## rhombohedral ScSiO (space group R3̄m)
r2SCAN results
mass per unit volume: 3.347 g/cm³
mean nearest-neighbor separation: 2.198 Å
a-axis length: 3.618 Å
c: 23.39 Å
average distance from the Sc site to its 4 nearest neighbors: 2.139 Å

## TaW2Pb (space group Ama2)
r2SCAN results
mass per unit volume: 17.63 g/cm³
mean nearest-neighbor separation: 2.682 Å
a-axis length: 5.222 Å
cell length b: 7.391 Å
c: 7.378 Å
average distance from the Pb site to its 12 nearest neighbors: 2.919 Å

## Ti3Co3Si2Ge (space group P-6)
r2SCAN results
mass per unit volume: 6.396 g/cm³
mean nearest-neighbor separation: 2.404 Å
a-axis length: 6.036 Å
c: 3.696 Å
average distance from the Co site to its 4 nearest neighbors: 2.347 Å

## tetragonal Ca₂WO₄ (space group I4/mmm)
r2SCAN results
mass per unit volume: 5.928 g/cm³
mean nearest-neighbor separation: 2.055 Å
a-axis length: 3.871 Å
c: 12.27 Å
average distance from the W site to its 6 nearest neighbors: 1.985 Å

## rhombohedral SrCaLa₂CoTe₂O₁₂ (space group R3)
HSE06 results
mass per unit volume: 6.179 g/cm³
mean nearest-neighbor separation: 2.041 Å
a-axis length: 5.627 Å
c: 26.80 Å
average distance from the Ca site to its 12 nearest neighbors: 2.936 Å

## tetragonal Y₄RuNi₃ (space group I4/mmm), 42% unlike-species pairs, I4/mmm ordering
r2SCAN results
mass per unit volume: 6.825 g/cm³
mean nearest-neighbor separation: 2.912 Å
a-axis length: 4.769 Å
c: 27.07 Å

## orthorhombic InCuS (space group Pnma)
PBEsol results
mass per unit volume: 6.030 g/cm³
mean nearest-neighbor separation: 2.449 Å
a-axis length: 9.235 Å
cell length b: 3.951 Å
c: 6.351 Å
average distance from the In site to its 2 nearest neighbors: 2.867 Å

## monoclinic Pb₂LaBiO₆ (space group C2/m)
r2SCAN results
mass per unit volume: 8.641 g/cm³
mean nearest-neighbor separation: 2.210 Å
a-axis length: 10.30 Å
cell length b: 6.040 Å
c: 6.380 Å
conventional unit-cell parameter β: 123.8 deg

## CsCl-type CsBr (space group Pm3̄m), under biaxial strain of -2.4% in the (110) plane
HSE06 results
mass per unit volume: 4.396 g/cm³
mean nearest-neighbor separation: 3.685 Å
min. Cs–1NN distance: 3.685 Å
maximum first-shell Cs–neighbour separation r_max: 3.792 Å
relative change in the (110) interplanar spacing: 1.802 %
expt.: unstrained CsBr (Pm-3m): density 4.44 g/cm³ (Tl-activated scintillator)

## orthorhombic Ru₆Al₅Sn (space group Cmmm)
r2SCAN results
mass per unit volume: 8.613 g/cm³
mean nearest-neighbor separation: 2.584 Å
a-axis length: 4.275 Å
cell length b: 12.82 Å
c: 6.049 Å
average distance from the Sn site to its 8 nearest neighbors: 2.651 Å

## tetragonal Ta₂Ni (space group I4/mmm)
r2SCAN results
mass per unit volume: 15.04 g/cm³
mean nearest-neighbor separation: 2.691 Å
a-axis length: 2.790 Å
c: 11.93 Å
average distance from the Ni site to its 12 nearest neighbors: 2.724 Å

## rhombohedral CrMo₂C₂ (space group R3̄m)
r2SCAN results
mass per unit volume: 8.016 g/cm³
mean nearest-neighbor separation: 2.092 Å
a-axis length: 3.042 Å
c: 20.77 Å
average distance from the Cr site to its 6 nearest neighbors: 2.119 Å

## hexagonal SnVS₂Se₂ (space group P6̄m2)
rVV10 results
mass per unit volume: 4.932 g/cm³
mean nearest-neighbor separation: 2.620 Å
a-axis length: 3.565 Å
c: 11.98 Å
average distance from the Sn site to its 6 nearest neighbors: 2.750 Å

## trigonal PbHg₄S₅ (space group P3m1)
r2SCAN results
mass per unit volume: 6.992 g/cm³
mean nearest-neighbor separation: 2.597 Å
a-axis length: 4.221 Å
c: 36.01 Å
average distance from the Pb site to its 4 nearest neighbors: 2.846 Å

## Cd3Mg5Te8 (space group R3m)
r2SCAN results
mass per unit volume: 4.478 g/cm³
mean nearest-neighbor separation: 2.806 Å
a-axis length: 4.598 Å
c: 89.91 Å
average distance from the Mg site to its 4 nearest neighbors: 2.802 Å

## rhombohedral Ti₂Mo₂C₃ (space group R3̄m)
r2SCAN results
mass per unit volume: 6.696 g/cm³
mean nearest-neighbor separation: 2.116 Å
a-axis length: 3.068 Å
c: 29.54 Å
average distance from the Ti site to its 3 nearest neighbors: 2.067 Å

## B20 PtAl (space group P2₁3), uniaxially strained by +1.5% along [110]
r2SCAN results
mass per unit volume: 12.64 g/cm³
mean nearest-neighbor separation: 2.596 Å
min. Pt–1NN distance: 2.591 Å
maximum first-shell Pt–neighbour separation r_max: 2.646 Å
avg. transverse strain εT: -0.470 %
expt.: unstrained PtAl (P213): density 12.8 g/cm³ (X-ray)

## tetragonal Co₄CuAl₃ (space group P4mm)
PBEsol results
mass per unit volume: 6.697 g/cm³
mean nearest-neighbor separation: 2.419 Å
a-axis length: 2.905 Å
c: 11.17 Å
average distance from the Cu site to its 9 nearest neighbors: 2.484 Å

## CsYCdCl6 (space group P312)
r2SCAN results
mass per unit volume: 2.859 g/cm³
mean nearest-neighbor separation: 2.741 Å
a-axis length: 6.893 Å
c: 7.719 Å
average distance from the Y site to its 6 nearest neighbors: 2.648 Å

## trigonal Ge₃SSe₂Te₃ (space group P3m1)
r2SCAN+rVV10 results
mass per unit volume: 5.835 g/cm³
mean nearest-neighbor separation: 2.649 Å
a-axis length: 3.672 Å
c: 19.27 Å
Ge-site bond distance averaged over the first neighbor shell: 2.637 Å

## tetragonal Ti₃NbCoAl₅ (space group P4mm)
r2SCAN results
mass per unit volume: 4.706 g/cm³
mean nearest-neighbor separation: 2.700 Å
a-axis length: 2.811 Å
c: 19.21 Å
average distance from the Nb site to its 12 nearest neighbors: 2.868 Å

## tetragonal CaSn₂Zn₃O₆ (space group P4mm)
r2SCAN+D3(BJ) results
mass per unit volume: 5.051 g/cm³
mean nearest-neighbor separation: 2.084 Å
a-axis length: 3.896 Å
c: 12.34 Å
average distance from the Ca site to its 4 nearest neighbors: 2.219 Å

## orthorhombic BeCd₃SeTe₃ (space group Amm2)
HSE06 results
mass per unit volume: 5.557 g/cm³
mean nearest-neighbor separation: 2.562 Å
a-axis length: 4.373 Å
cell length b: 8.802 Å
c: 12.55 Å
average distance from the Be site to its 4 nearest neighbors: 2.510 Å

## trigonal Nb₄W₂Mo₃ (space group P3̄m1)
r2SCAN results
mass per unit volume: 11.38 g/cm³
mean nearest-neighbor separation: 2.742 Å
a-axis length: 4.543 Å
c: 8.389 Å
average distance from the Nb site to its 14 nearest neighbors: 2.973 Å

## wurtzite ZnTe (space group P6₃mc)
PBEsol results
mass per unit volume: 5.732 g/cm³
mean nearest-neighbor separation: 2.627 Å
a-axis length: 4.280 Å
c: 7.047 Å
average distance from the Zn site to its 4 nearest neighbors: 2.628 Å
expt.: a = 4.31, c = 7.09 Å (hexagonal high-temperature form, high-temperature form, above 430 C); ZnTe (cubic, F-43m): density 5.72 g/cm³ (298 K)

## trigonal ordered VMoSe₀.₅Te₃.₅ (space group P3m1)
rev-vdW-DF2 results
mass per unit volume: 7.133 g/cm³
mean nearest-neighbor separation: 2.685 Å
a-axis length: 3.525 Å
c: 27.39 Å
average distance from the V site to its 6 nearest neighbors: 2.691 Å

## MnBr3 (space group R-3), spins alternating (0001) planes
r2SCAN+rVV10 results
mass per unit volume: 4.449 g/cm³
mean nearest-neighbor separation: 2.542 Å

## Zr4Si4Te2SeS (space group Aem2)
PBEsol results
mass per unit volume: 6.047 g/cm³
mean nearest-neighbor separation: 2.676 Å
a-axis length: 7.223 Å
cell length b: 7.207 Å
c: 17.80 Å

## Pb2ZrTaO6 (space group Fm-3m)
r2SCAN results
mass per unit volume: 9.361 g/cm³
mean nearest-neighbor separation: 2.194 Å
a-axis length: 8.219 Å
average distance from the Pb site to its 12 nearest neighbors: 2.906 Å

## tetragonal ordered IrPdSb₀.₅As₀.₅ (space group P4mm)
r2SCAN results
mass per unit volume: 12.94 g/cm³
mean nearest-neighbor separation: 2.476 Å
a-axis length: 3.999 Å
c: 6.370 Å
average distance from the Ir site to its 12 nearest neighbors: 2.811 Å

## orthorhombic Ga₄Al₃N₃As₄ (space group Imm2)
r2SCAN results
mass per unit volume: 4.905 g/cm³
mean nearest-neighbor separation: 2.188 Å
a-axis length: 3.669 Å
cell length b: 3.677 Å
c: 35.20 Å
average distance from the N site to its 4 nearest neighbors: 2.054 Å

## tetragonal K₂CaCl₄ (space group I4/mmm)
HSE06 results
mass per unit volume: 1.889 g/cm³
mean nearest-neighbor separation: 2.784 Å
a-axis length: 5.345 Å
c: 16.01 Å
average distance from the Cl site to its 2 nearest neighbors: 2.770 Å